First-principles data

formula; space group; case; functional; remark; result
ThCuAsO; P4/nmm; -; hybrid DFT (HSE06); -; density of electronic states g(E) within roughly 0.2 eV on either side of the Fermi level 0.018 states/eV per atom
Nb2W; -; film, in (001) orientation,, about 10 Å thick, with Ta for the outermost Nb; LDA (VWN); -; density of electronic states g(E) within roughly 0.2 eV on either side of the Fermi level 1.106 states/eV per atom
(1 0 0)-oriented CaPdPtGe2 surface; I-4m2; 8.6 Å film; DFT (r2SCAN); -; density of electronic states g(E) within roughly 0.2 eV on either side of the Fermi level 0.485 states/eV per atom
(0 1 0)-oriented Mg2LaPt surface; Cmcm; 15.5 Å film; mBEEF; -; density of electronic states g(E) within roughly 0.2 eV on either side of the Fermi level 0.609 states/eV per atom
(11-20)-oriented ordered Hf0.5Zr0.5Pd2In surface; P-6m2; 11.2 Å film; rev-vdW-DF2; -; density of electronic states g(E) within roughly 0.2 eV on either side of the Fermi level 0.734 states/eV per atom
Nb5Ru; P4/mmm; (110) surface, 4.5 Å film; DFT (PBEsol); -; density of electronic states g(E) within roughly 0.2 eV on either side of the Fermi level 1.267 states/eV per atom
Ca2RhZn3; -; film, in (10-10) orientation,, about 9 Å thick (on the ordered crystal's own axes); DFT (r2SCAN); -; density of electronic states g(E) within roughly 0.2 eV on either side of the Fermi level 0.516 states/eV per atom
(1 1 0)-oriented Nb8Mo surface; I4/mmm; 13.8 Å film; hybrid DFT (HSE06); -; density of electronic states g(E) within roughly 0.2 eV on either side of the Fermi level 0.997 states/eV per atom
V6Ga2C; -; film, in (101) orientation,, about 9 Å thick (on the ordered crystal's own axes); DFT (r2SCAN); doubtful: the average over energy may be far from the value at the Fermi level itself, and can even change the other way; density of electronic states g(E) within roughly 0.2 eV on either side of the Fermi level 0.730 states/eV per atom
(1 1 0)-oriented Ni5As2 surface; Ibam; 10.3 Å film; BEEF-vdW; -; density of electronic states g(E) within roughly 0.2 eV on either side of the Fermi level 0.705 states/eV per atom
(0 0 1)-oriented WPd4 surface; I4/m; 3.8 Å film; r2SCAN+SOC; -; density of electronic states g(E) within roughly 0.2 eV on either side of the Fermi level 1.029 states/eV per atom
YCu4Al2; I4/mmm; (101) surface, 11.9 Å film; WC; -; density of electronic states g(E) within roughly 0.2 eV on either side of the Fermi level 0.347 states/eV per atom
ScNiAl2; Cmcm; (001) surface, 6.6 Å film; hybrid DFT (HSE06); -; density of electronic states g(E) within roughly 0.2 eV on either side of the Fermi level 0.530 states/eV per atom
(1 0 0)-oriented Zr3Cr2N5 surface; C2/m; 17.5 Å film; HSE12s; -; "density of electronic states g(E) within roughly 0.2 eV on either side of the Fermi level 0.169 states/eV per atom; spin polarization around the Fermi energy -32.66 %; highest spin moment of any atom 3.079 μB"
(1 0 0)-oriented ordered Ta0.5Nb1.5TiC3 surface; C2/m; 9.3 Å film; DFT (PBEsol); -; density of electronic states g(E) within roughly 0.2 eV on either side of the Fermi level 0.426 states/eV per atom
(11-20)-oriented Au3AgZn4 surface; R-3m; 6.6 Å film; DFT (PBEsol); -; density of electronic states g(E) within roughly 0.2 eV on either side of the Fermi level 0.294 states/eV per atom